Computed values

Q: What does harmonic transition-state theory on RPBE//rev-vdW-DF2 give for the reaction Mo((CH3)3CN)2(N(CH3)2)2* → Mo(CH3C(CH2)(CH3)N)((CH3)3CN)(N(CH3)2)2* + H* on Si-terminated tetragonal MoSi2(112) precovered with 19.4 Mo per nm² (1.65 nm² cell) (remark: an adsorbed state may be short-lived; may be too fast, as any rise to the separated fragments isn't counted)?
A: The log10 of the forward rate constant in s⁻¹ (200 °C) is 7.8, the log10 of the forward rate constant in s⁻¹ (300 °C) is 8.7 and the log10 of the forward rate constant in s⁻¹ (400 °C) is 9.4.

Q: What does rev-vdW-DF2 give for the band of the bend of OH bonded to Si (the highest in wavenumber of 3 such; one mode per cell) at the reacting site before the step O-H* + SiMe3(NMe2) → O-SiMe2(NMe2)* + CH4 on amorphous SiO2 slab bearing 4.1 OH per square nanometer of surface (1.5 nm² cell) (remark: such values missed their lab check in r2SCAN+rVV10; one small patch, and a learned potential made the glass)?
A: The harmonic wavenumber is 1143 cm-1.

Task: estimate the HSE06 result for Te on O's site in bixbyite In2O3 (Ia-3) (in its lowest form at each charge) (remark: not checked against measurements).
Answer: lowest principal value of the elastic dipole (positive if it expands the crystal) (charge 0) 22.9 eV, middle principal value of the elastic dipole (positive if it expands the crystal) (charge 0) 26.2 eV and highest principal value of the elastic dipole (positive if it expands the crystal) (charge 0) 36.0 eV

Task: estimate the DD-PBE0 on HSE06 geometries result for Se on a lattice site paired with Al on a lattice site in Si-I (charge 0, spin 1/2, about C3v symmetry, nucleus: Al with 3 Si at 2.41 Å and 1 Se at 2.55 Å, part of the defect, 4.04 Å from the atom with the most spin) (remark: probably depends on the cell's size; the isotropic part lacks core polarization).
Answer: isotropic ²⁷Al hyperfine coupling a 2.18 MHz and axial ²⁷Al hyperfine coupling b (A∥ = a + 2b) 2.10 MHz

Task: estimate the HSE06 result for a regular Si-O bond near the interface of SiO2 on Si0.75Ge0.25(001) strained to Si (0.8 Å into the amorphous SiO2 from interface 1, total charge 0, reaction: Si-O + HF → Si-F + H-O) (remark: one path at one site in one model; not checked against measurements).
Answer: energy of the initial state relative to the neutral site alone and HF in the gas -0.01 eV, energy of the transition state relative to the neutral site alone and HF in the gas 1.68 eV and energy of the final state relative to the neutral site alone and HF in the gas 1.32 eV

Task: estimate the r2SCAN+rVV10//rev-vdW-DF2 result for the reaction Ni(acac)* → Ni(CH3C(O)CHC(CH2)O)* + H* on Al-terminated NiAl(100) (acac: acetylacetonate) (remark: this method puts whole depositions too far uphill).
Answer: reaction energy (each species adsorbed separately) -0.94 eV

Q: What does r2SCAN give for interstitial Ga in zinc-blende ZnS (F-43m) (in the lowest form on its migration path) (remark: a rival form or path lies close; not checked against measurements)?
A: The lowest principal value of the elastic dipole (positive if it expands the crystal) (charge +3, Fermi level at the valence band top) is 14.8 eV, the middle principal value of the elastic dipole (positive if it expands the crystal) (charge +3, Fermi level at the valence band top) is 14.8 eV and the highest principal value of the elastic dipole (positive if it expands the crystal) (charge +3, Fermi level at the valence band top) is 15.1 eV.

Task: estimate the r2SCAN ΔSCF on r2SCAN+rVV10 geometries result for an N atom (bonded to 2 C, and to Al of the surface; one of 2 alike) of intact adsorbed Sn(NMe2)4 on adsorbate-free Al (111) facet (coverage 0.91 per nm²) (remark: not checked against measurements; partly dissociated, with a bond stretched by over 18%; at best metastable, as a reacted form is lower).
Answer: core-level N 1s binding-energy shift (relative to N bonded to 2 C and Sn in gaseous Sn(NMe2)4, after adding the adsorbate-free surface's work function) -1.33 eV, initial-state part of the N 1s shift (relative to N bonded to 2 C and Sn in gaseous Sn(NMe2)4, after adding the adsorbate-free surface's work function) 0.80 eV and final-state (screening) part of the N 1s shift (relative to N bonded to 2 C and Sn in gaseous Sn(NMe2)4, after adding the adsorbate-free surface's work function) -2.13 eV

Q: What does r2SCAN give for a B self-interstitial in BN (F-43m) (net spin 0 μB at charge +3 and 1 μB at charge +2) (remark: one charge is never the lowest (negative U); one vibration describes it poorly; such barriers missed their lab check, and real ones can be far lower)?
A: The classical capture barrier from the configuration-coordinate curves (hole capture at charge +2) is 0.02 eV.

Task: estimate the PBEsol on HSE06 geometries result for a substitutional Mn impurity at the Ga site paired with a substitutional Al impurity at the Ga site in hexagonal GaN (charge -1, spin 5/2, about C1 symmetry).
Answer: net spin on all the Al atoms 0.02 electrons, net spin on all the Ga atoms 0.16 electrons, net spin on all the Mn atoms 4.34 electrons and net spin on all the N atoms 0.48 electrons

Task: estimate the LAK on r2SCAN geometries result for a Ga atom (bonded to 4 O; 3.73 Å from the defect) at an O vacancy (charge 0; the missing O was bonded to 1 In and 2 Ga; nearest metals Ga at 1.5 Å, In at 1.9 Å, Ga at 2.4 Å, Ga at 3.3 Å and Ga at 3.7 Å) in non-crystalline In–Ga–Zn oxide with [In]:[Ga]:[Zn] = 2:3:1 (remark: such values missed their lab check; a learned potential made the glass).
Answer: quadrupole coupling C_Q of ⁷¹Ga 16.6 MHz

Q: What does r2SCAN give for a missing In atom near the Al2O3/InP(001) interface, In-terminated on the InP side (3.5 Å into the InP from interface 1, the upper cation-terminated (001) face of InP against Al2O3, at a site bonded to 4 P) (remark: one site in one model; one charge is only metastable; includes a wider rearrangement of the stack; the same calculation in HSE06 missed its lab check)?
A: The transition level above valence band of InP (-1/-2) is 1.44 eV.